First-principles data

Q: What does RPBE//r2SCAN+rVV10 give for the etch step (*O)SiF3 + HF(g) → *OH + SiF4(g) (HF breaking the last Si-O back bond; once the site has reacted with 1 HF) on amorphous SiO2 surface with 4.1 OH nm⁻² (initial first coordination shell of one Si: F at 1.56, 1.57, 1.57 Å and O at 1.59 Å, in-plane cell area 1.45 nm²) (remark: not checked against measurements; one patch of a glass that a learned potential made; one site of one small amorphous model; the surface is metastable, as it has a lower form)?
A: The E_ads before reaction (negative = bound) is -0.39 eV, the reaction energy ΔE = E(separated products) − E(separated reactants) is -0.47 eV, the most favorable ΔE_r among the sites examined, with reactants and products both at infinite separation is -0.53 eV, the final-state energy before desorption, relative to the separated reactants is -0.05 eV and the energy to desorb the gaseous product is -0.41 eV.

Task: estimate the rev-vdW-DF2//r2SCAN+rVV10 result for the reaction SiH4(g) → SiH3* + H* (dissociative adsorption; SiH3 goes to the Ge atom and H to the Si atom) at two bonded surface atoms (bare Si and bare Ge) on otherwise H-covered Si(110) (1.25 nm² cell) (remark: not checked against measurements).
Answer: E_ads before reaction (negative = bound) -0.32 eV and ΔE_rxn from the separated reactants to the product -1.77 eV

Task: estimate the RPBE//r2SCAN+rVV10 result for the etch step (*Ge)(*Si)(*SiH)SiH + HCl(g) → (*Ge)(*Si)SiHCl + *SiH2 (HCl breaking the Si-Si dimer bond; Ge in place of one of the site's Si neighbours) on Si(100)-(2×1), with one H on each dimer atom (1.18 nm² cell) (remark: not checked against measurements).
Answer: E_ads before reaction (negative = bound) 0.09 eV and ΔE from the separated reactants to the product -0.44 eV

Q: What does HSE06-D3(BJ)//r2SCAN+rVV10 give for the reaction AlCl3(g) + NH2* → NH(AlCl2)* + HCl(g) (exchange with a surface group; the two bonds swap partners) at a surface Ga atom on otherwise clean GaN(10-10) (a neighbouring N bears H, 1.32 nm² cell) (remark: not checked against measurements)?
A: The E_ads before reaction (negative = bound) is -3.32 eV and the net reaction energy including product desorption, from separated reactants to separated products is -1.57 eV.